First-principles data

With DFT-PBEsol, we obtain for C54 titanium disilicide [Fddd] a density of states within about 0.2 eV of the Fermi energy of 0.364 states/eV per atom. Calculations on tetragonal sodium iron arsenide (NaFeAs) [P4/nmm] with DFT (LDA) (remark: doubtful) yield a density of states within about 0.2 eV of the Fermi energy of 0.523 states/eV per atom. With DFT-PBEsol, we obtain for monoclinic Si2CGe [Cm] a density of states within about 0.2 eV of the Fermi energy of 0.127 states/eV per atom. Calculations on the (110) surface plane of tetragonal lithium titanium oxide LiTiO2 [P4/mmm] (thickness t = 6.3 Å) with DFT-PBEsol yield a density of states within about 0.2 eV of the Fermi energy of 0.238 states/eV per atom. With DFT (LDA), we obtain for the (100) surface plane of monoclinic ZrTiGe2Si2 [C2] (thickness t = 6.6 Å) a density of states within about 0.2 eV of the Fermi energy of 0.573 states/eV per atom. Calculations on the (110) surface plane of tetragonal ruthenium zinc germanide Ru2ZnGe [P4/mmm] (thickness t = 6.3 Å) with r2SCAN+rVV10 yield a density of states within about 0.2 eV of the Fermi energy of 1.137 states/eV per atom. With DFT-PBEsol, we obtain for the (010) surface plane of monoclinic Mo-Ag compound MoAg [P2_1/m] (thickness t = 10.2 Å) a density of states within about 0.2 eV of the Fermi energy of 0.648 states/eV per atom. With DFT-PBE, we obtain for the (10-10) surface of PdTe2 [P-3m1] (7.1 Å film) a density of states within about 0.2 eV of the Fermi energy of 0.262 states/eV per atom. With DFT-PBEsol, we obtain for a (001) thin film of cobalt (Co) (≈9-Å-thick layer) a density of states within about 0.2 eV of the Fermi energy of 1.183 states/eV per atom, a spin polarisation of the electronic states near the Fermi level of -75.65 % and a highest spin moment of any atom of 1.826 Bohr magnetons. With DFT-PBEsol, we obtain for the (11-20) surface plane of rhombohedral V2CSi [R-3m] (thickness t = 7.2 Å) a density of states within about 0.2 eV of the Fermi energy of 0.916 states/eV per atom. With DFT-PBEsol, we obtain for orthorhombic ordered Hf0.5Ti0.5Si2 [Amm2] a density of states within about 0.2 eV of the Fermi energy of 0.227 states/eV per atom. With DFT-r2SCAN, we obtain for SrCd [Pm-3m] a density of states within about 0.2 eV of the Fermi energy of 0.686 states/eV per atom and a mean carrier speed at the Fermi energy of 6.313 10⁵ m/s. With DFT-PBEsol, we obtain for the (11-20) surface of AgInSn [P3m1] (6.7 Å film) (remark: doubtful) a density of states within about 0.2 eV of the Fermi energy of 0.337 states/eV per atom. Calculations on monoclinic yttrium aluminum tin silicide Y2AlSnSi2 [C2/m] with revPBE yield a density of states within about 0.2 eV of the Fermi energy of 0.394 states/eV per atom. Calculations on the (10-10) surface plane of kagome iron germanide (thickness t = 14.3 Å) with DFT-PBE yield a density of states within about 0.2 eV of the Fermi energy of 0.689 states/eV per atom, a spin polarisation of the electronic states near the Fermi level of -36.89 % and a highest spin moment of any atom of 2.123 Bohr magnetons. Calculations on hexagonal Mo-Fe compound MoFe3 [P6_3/mmc] with DFT-PBEsol yield a density of states within about 0.2 eV of the Fermi energy of 1.208 states/eV per atom, a spin polarisation of the electronic states near the Fermi level of -23.42 % and a highest spin moment of any atom of 0.409 Bohr magnetons. With DFT-PBEsol, we obtain for orthorhombic Ni-Cu compound Ni2Cu3 [Immm] (remark: doubtful) a density of states within about 0.2 eV of the Fermi energy of 0.757 states/eV per atom. Calculations on the (100) surface plane of rutile iridium oxide (thickness t = 11.2 Å) with DFT-PBE yield a density of states within about 0.2 eV of the Fermi energy of 0.795 states/eV per atom. Calculations on the (11-20) surface plane of rhombohedral Ru-Co-Al compound RuCoAl4 [R-3m] (thickness t = 6.1 Å) with DFT-PBE yield a density of states within about 0.2 eV of the Fermi energy of 0.527 states/eV per atom. With DFT-PBEsol, we obtain for trigonal cobalt nickel silicide Co2NiSi6 [P-3m1] a density of states within about 0.2 eV of the Fermi energy of 0.222 states/eV per atom. With DFT (LDA), we obtain for EuO [Fm-3m] (remark: doubtful) a density of states within about 0.2 eV of the Fermi energy of 0.227 states/eV per atom and a spin polarisation of the electronic states near the Fermi level of 87.51 %. With DFT-PBE, we obtain for the (010) surface plane of orthorhombic W3Ge2Si4 [Fmm2] (thickness t = 13.9 Å) a density of states within about 0.2 eV of the Fermi energy of 0.553 states/eV per atom. With DFT-PBE, we obtain for the (010) surface plane of monoclinic ordered TiSi0.5Ge0.5 [C2/m] (thickness t = 7.3 Å) a density of states within about 0.2 eV of the Fermi energy of 0.876 states/eV per atom. Calculations on the (11-20) surface plane of hexagonal Cr2CO [P-6m2] (thickness t = 5.4 Å) with DFT-PBE (remark: doubtful) yield a density of states within about 0.2 eV of the Fermi energy of 0.815 states/eV per atom. Calculations on the (110) surface plane of orthorhombic Ni-Cu-Al compound Ni2CuAl [Pmm2] (thickness t = 4.2 Å) with DFT-PBEsol yield a density of states within about 0.2 eV of the Fermi energy of 0.717 states/eV per atom. With vdW-DF, we obtain for monoclinic Ni-Ag-Al compound NiAgAl2 [C2/m] a density of states within about 0.2 eV of the Fermi energy of 0.381 states/eV per atom and a mean carrier speed at the Fermi energy of 6.723 10⁵ m/s. With PBE+D3(BJ), we obtain for the (110) surface plane of cubic cesium (Cs) [Fm-3m] (thickness t = 8.1 Å) a density of states within about 0.2 eV of the Fermi energy of 1.194 states/eV per atom. With DFT-PBEsol, we obtain for the (100) surface plane of tetragonal titanium niobium oxide TiNbO4 [I-4m2] (thickness t = 5.9 Å) a density of states within about 0.2 eV of the Fermi energy of 0.377 states/eV per atom, a spin polarisation of the electronic states near the Fermi level of 8.97 % and a highest spin moment of any atom of 0.071 Bohr magnetons. Calculations on the (001) surface plane of orthorhombic Co-Cu compound Co3Cu2 [Immm] (thickness t = 6.3 Å) with vdW-DF-cx yield a density of states within about 0.2 eV of the Fermi energy of 1.002 states/eV per atom, a spin polarisation of the electronic states near the Fermi level of -68.77 % and a highest spin moment of any atom of 1.655 Bohr magnetons. With DFT-PBEsol, we obtain for the (11-20) surface plane of rhombohedral Mn-Fe compound MnFe3 [R-3m] (thickness t = 4.8 Å) (remark: doubtful) a density of states within about 0.2 eV of the Fermi energy of 1.788 states/eV per atom. Calculations on the (0001) surface of 4H-Ag [P63/mmc] (16.4 Å film) with r2SCAN+D3(BJ) yield a density of states within about 0.2 eV of the Fermi energy of 0.279 states/eV per atom. Calculations on rhombohedral Ru-Rh compound RuRh [R-3m] with DFT-r2SCAN yield a density of states within about 0.2 eV of the Fermi energy of 1.015 states/eV per atom and a mean carrier speed at the Fermi energy of 6.176 10⁵ m/s.